When Mn2FeNi (space group P4mm) (+1.5% uniaxial strain along [100]) is calculated with MEAM (force field), the volume is 12.0 Å3/atom.